compound, system, method, remark, result
"carbon dangling bond (C on a top-layer Si site, with three C neighbors) near the interface between SiO2 and the polar faces of 4H-SiC (model 4)", "0.9 Å into the 4H-SiC from interface 1, the Si face, (0001), of 4H-SiC against SiO2, total charge +1, reaction: C-H + H in a bond of the channel → bare C + H2", HISS, one path at one site in one model; the bonds that change differ from those named; the reactants have a lower arrangement; the same calculation in HSE06 missed its lab check, "E_a,fwd 1.88 eV; reaction energy (negative = exothermic) 1.09 eV"
α-cristobalite SiO2(101) with 4.9 single silanols per nm², "etch step (*O)3SiF + PF5(g) → (*O)2SiF2 + *OPF4 (PF5 breaking the Si-O back bond), 1.63 nm² cell", transition-state theory on r²SCAN+rVV10, this method missed its lab check on barriers, log10 of the reaction rate per free site in s⁻¹ from the gas phase at 1 Torr and 25 °C -13.6; log10 of the reaction rate per free site in s⁻¹ from the gas phase at 1 Torr and 250 °C -7.9; log10 of the reaction rate per free site in s⁻¹ from the gas phase at 1 Torr and 600 °C -4.6; log10 of the rate constant in s⁻¹ for reaction from the adsorbed state at 25 °C -7.5; log10 of the rate constant in s⁻¹ for reaction from the adsorbed state at 250 °C 0.1; log10 of the rate constant in s⁻¹ for reaction from the adsorbed state at 600 °C 4.1
CH3NC(CH3)NCH2 adsorbed on Co/Si-terminated CoSi(100), -, optB88-vdW//rev-vdW-DF2, the same calculation in rev-vdW-DF2 missed its lab check on binding energies, "harmonic-oscillator adsorption free energy at 10 Pa, 200 °C -1.60 eV; harmonic-oscillator adsorption free energy at 10 Pa, 300 °C -1.29 eV; harmonic-oscillator adsorption free energy at 10 Pa, 400 °C -0.98 eV"
amorphous In-Ga-Zn-O (In:Ga:Zn = 3:1:2), "In atom (bonded to 5 O at 2.09 to 2.34 Å), defect-free quenched configuration #5", r²SCAN with semicore states, "such values missed their lab check, which had only other elements; a learned potential made the glass; the sign means little, as η is near 1", quadrupole coupling constant C_Q of ¹¹⁵In 196 MHz
[WO3(C2H4NO2)(OH)]²⁻ in aqueous solution, "distorted octahedral, singlet, ligand bound by 1 amine N and 1 carboxyl O; ligand, in any protonation state: glycinate", ωB97M-V/SMD//B3LYP-D4 with no outer waters, -, intrinsic atomic orbital partial charge on tungsten 1.97 e; intrinsic atomic orbital charge on the glycinate ligand -0.61 e; average oxo ligand charge (IAO) -0.91 e; net IAO charge on coordinated hydroxide -0.62 e; IAO charge on the most positive H 0.372 e
amorphous In-Ga-Zn-O (In:Ga:Zn = 4:1:1), "O atom (neighbours Ga at 1.88 Å (which has 4 O), In at 2.10 Å (5 O), In at 2.11 Å (4 O); 2.62 Å from the defect) at an O vacancy (charge 0; the missing O was bonded to 4 In; nearest metals In at 1.7 Å, In at 1.9 Å, In at 2.4 Å, In at 2.7 Å and In at 3.5 Å), broadening = 1 eV, energy calibrated to expt. ZnO peak", LAK with a full core hole on r²SCAN geometries, such values missed their lab check; a learned potential made the glass, O K-edge onset energy (σ = 0.25 Mb) 531.82 eV; centroid energy of the O K-edge absorption spectrum between 528 and 548 eV 538.21 eV; O K-edge XAS peak position (1st of 2 peaks) 535.0 eV; energy of the 2nd of 2 peaks in the O K-edge XANES 545.4 eV
a-Al2O3 slab with 7.2 surface OH per nm², "reaction butanal → butanal* (bound by its C and its O), surface cell area 1.11 nm², p = 10 Pa", transition-state theory on r²SCAN+rVV10, this method missed its lab check on sticking probabilities; includes a surface proton's move; one patch of a glass that a learned potential made; the slab has a lower form; with estimated vibrations, "log10 of the first-order pre-exponential factor for reaction of the adsorbed species in s⁻¹ at 250 °C 11.7; log10 of the first-order rate constant for reaction of the adsorbed species, in s⁻¹, at 250 °C 6.7"
two-atom system of uncharged H and Fe in free space, "lowest-lying state found, measured from the free-atom dissociation limit", scalar-relativistic CCSD(T), not checked against measurements, interatomic potential energy U(r) at r = 0.05 Å 5224.8 eV; interatomic potential energy U(r) at r = 0.07 Å 3309.9 eV; interatomic potential energy U(r) at r = 0.1 Å 1961.7 eV; interatomic potential energy U(r) at r = 0.125 Å 1385.6 eV; interatomic potential energy U(r) at r = 0.15 Å 1029.4 eV; interatomic potential energy U(r) at r = 0.2 Å 619.2 eV
dissociation of adsorbed CF3C(O)O into adsorbed CF3CO and O on Rh(211), -, RPBE//rev-vdW-DF2, -, activation energy from the adsorbed reactant 1.98 eV
Sn substituting for Si at the Σ11 (113)[1-10] symmetric tilt grain boundary in fluorite CoSi2, 2.13 solute atoms per nm², DFT-r2SCAN, -, "nearest-neighbor Sn-Co distance (shortest) 2.54 Å; nearest-neighbor Sn-Si distance (shortest) 2.71 Å; grain boundary expansion relative to the clean boundary, measured along the boundary normal 0.17 Å"
gas-phase reaction Hf(CH3)2Cp2 + Si(OH)(OSiH3)3 → Hf(OSi(OSiH3)3)(CH3)2Cp + CpH, second reactant: a molecular model of a lone silanol; surface modeled: silica, r²SCAN-D4//ωB97X-D3(BJ), "not checked against measurements; part of the path wasn't followed, so the barrier may be higher", H(TS) − H(separated reactants) at 298 K on the singlet (S = 0) surface 38.8 kJ/mol
gaseous BOI⁻, "doublet, anion of: iodooxoboron", ωB97X-D3(BJ), -, energy of zero-point vibrations 0.143 eV